| compound | space group | theory | remark | highest zone-center phonon frequency [cm⁻¹] |
|---|---|---|---|---|
| rhombohedral Pb4S2SeTe | R-3m | MACE-MPA-0 (machine-learned potential) | without LO-TO splitting | 253 |